Simulation summary

We ran r2SCAN on Rb3TaO4 [C2] (remark: without LO-TO splitting) and found that its highest phonon wavenumber at q = 0 (without LO–TO splitting) is 834 cm^-1.
When ZnUO4 [Imma] is calculated with r2SCAN+rVV10 (remark: without LO-TO splitting), the highest phonon wavenumber at q = 0 (without LO–TO splitting) is 739 cm^-1.